AM05 run on ordered In0.75Ga0.25P in Amm2, no. 38, atomic ordering with C2 symmetry (remark: doubtful: it includes the strain energy of another functional's geometry) finished: energy difference ΔE with respect to the Amm2 ordered configuration = 0.151 meV/atom
GGA-PBE run on BaSrZr2O6 in P4/mmm (remark: doubtful: it includes the strain energy of another functional's geometry) finished: energy difference ΔE with respect to the Amm2 ordered configuration = 2.004 meV/atom
GGA-PBE run on ordered Sc0.5In0.5N in P4/mmm, no. 123 finished: energy difference ΔE with respect to the Amm2 ordered configuration = 17.48 meV/atom
DFT-LDA run on In4Al2B2Sb3As5 in P1, no. 1 finished: energy difference ΔE with respect to the Amm2 ordered configuration = 21.76 meV/atom